Task: estimate the DFT (r2SCAN) result for NaCrTe$_2$ in Fd$\bar{3}$m, no. 227.
Answer: enthalpy of formation -0.73 eV per atom

Q: What does HSE06 with spin-orbit coupling give for NaAuS in Cmcm, no. 63?
A: The offset of the lowest direct bandgap above the fundamental bandgap (HSE06 hybrid functional with spin–orbit interaction) is 0.25 eV and the SOC-induced band gap narrowing (HSE06) is 0.11 eV.